Simulation summary

| Formula | Space group | System | Method | Configurational energy relative to the ordered C2/m structure containing 39% unlike pairs [meV/atom] |
|---|---|---|---|---|
| Sn3S4Se2 | No. 12 | C2/m ordered phase, 50% dissimilar pairs | PBE+D3(BJ) | -1.025 |